Calculations on monoclinic Mo2TcO8 in C2/m, monoclinic with r2SCAN+rVV10 yield a net magnetic moment μ of 0.0 Bohr magnetons per atom.
Calculations on BaBiCuS3 in P4/nmm with r2SCAN, from the elastic constants yield a longitudinal sound velocity vl (polycrystalline average) of 3.79 km/s, a polycrystalline shear wave velocity vs of 1.95 km/s and an elastic Debye temperature of 217 K.
With DFT (r2SCAN), we obtain for rhombohedral Rb2Zr(BO3)2 in R-3m, rhombohedral a D_calc of 4.13 g/cc, an E_hull (compound itself excluded from the hull) of -26 meV/atom and a cohesive energy (E_coh) of 6.15 eV per atom.
With r2SCAN+rVV10, we obtain for orthorhombic ZnBrCl in Pmm2, orthorhombic a computed band gap Eg of 3.5 eV.